First-principles data

[r²SCAN] SrPdGeN (#129): optical absorption per unit volume of a small spherical particle in water between 400 and 700 nm = 20 μm²/μm³, optical absorption per unit volume of a small spherical particle in water between 700 and 1350 nm = 10 μm²/μm³
[r²SCAN] Na6ZnGe2 (#12): closest Zn–Ge contact distance = 2.38 angstrom, closest Na–Ge contact distance = 2.98 angstrom, closest Na–Zn contact distance = 3.02 angstrom